DFT results

an H interstitial near the interface of pseudomorphic Al0.5Ga0.5N with GaN(0001) (0.1 Å into the Al0.5Ga0.5N from interface 2, the N face, (000-1), of GaN against Al0.5Ga0.5N, bonded to 1 Ga + 1 N at charge +1, bonded to 2 Al + 1 Ga at charge -1) was studied in TASK (remark: one site in one model; a metastable level in HSE06; the same calculation in HSE06 missed its lab check), where its Fermi level position above the GaN VBM where the stable charge state changes between 0 and -1 equals 1.21 eV.

V_Ga near the SiO2/GaN interface on the polar faces of GaN (d = 3.3 Å from interface 1 into GaN, (0001) Ga-face of GaN abutting SiO2, NN: 4 N) was studied in HISS (remark: one site in one model; not converged with the cell's size; the same calculation in HSE06 missed its lab check), where its Fermi level position above the GaN VBM where the stable charge state changes between -1 and -2 equals 2.12 eV and its Fermi level position above the GaN VBM where the stable charge state changes between -2 and -3 equals 2.69 eV.

Within TASK, a Ga vacancy near the interface of pseudomorphic Al0.25Ga0.75N on GaN(0001) (4.2 Å into the GaN from interface 2, the N face, (000-1), of GaN against Al0.25Ga0.75N, at a site bonded to 4 N) (remark: one site in one model; the same calculation in HSE06 missed its lab check) is found to have a Fermi level position above the GaN VBM where the stable charge state changes between 0 and -1 of 0.88 eV, a Fermi level position above the GaN VBM where the stable charge state changes between -1 and -2 of 1.31 eV and a Fermi level position above the GaN VBM where the stable charge state changes between -2 and -3 of 1.74 eV.

an N dangling bond (backed by two Si) with O in place of the N near the interface of Si3N4 on the polar faces of GaN (2.5 Å into the amorphous Si3N4 from interface 2, the N face, (000-1), of GaN against Si3N4) was studied in TASK (remark: one site in one model; one charge is only metastable; the glass itself may hold the carrier; its depth differs with its charge; the same calculation in HSE06 missed its lab check), where its Fermi level position above the GaN VBM where the stable charge state changes between +1 and 0 equals 0.36 eV.

a gallium vacancy near the interface of HfO2 with the (0001) surface of GaN (1.6 Å into the GaN from interface 2 (N-face (000-1) GaN against HfO2), site bonded to 4 N) was studied in HSE06 hybrid DFT (remark: one site in one model; a metastable level; includes a wider rearrangement of the stack; not converged with the cell's size; this method missed its lab check), where its Fermi level position above the GaN VBM where the stable charge state changes between +3 and +2 equals 0.90 eV, its (+3/+2) charge transition level below the CBM of GaN equals 2.31 eV, its thermodynamic transition level ε(+3/+2) relative to the valence band maximum of amorphous HfO2 equals 1.57 eV, its Ec − E(+3/+2), amorphous HfO2 equals 3.98 eV, its Fermi level position above the GaN VBM where the stable charge state changes between 0 and -3 equals 2.44 eV and its Fermi level position above the GaN VBM where the stable charge state changes between -2 and -3 equals 1.54 eV.

Within r2SCAN meta-GGA, a V_N–H pair near the Al2SiO5/GaN(0001) heterointerface (at a depth of 0.8 Å in GaN, measured from interface 2 between its N face (000-1) and Al2SiO5) (remark: one site in one model; the glass itself may hold the carrier; the passivant doesn't stay bonded at the defect; includes a wider rearrangement of the stack; its depth differs with its charge; the same calculation in HSE06 missed its lab check) is found to have a Fermi level position above the GaN VBM where the stable charge state changes between +4 and +2 of 0.05 eV.

Within TASK, a V_N carrying 2 extra H atoms near the Al2O3/GaN(0001) heterointerface (at a depth of 0.9 Å in GaN, measured from interface 2 between its N face (000-1) and Al2O3) (remark: one site in one model; one charge is only metastable; the same calculation in HSE06 missed its lab check) is found to have a Fermi level position above the GaN VBM where the stable charge state changes between +1 and 0 of 3.21 eV.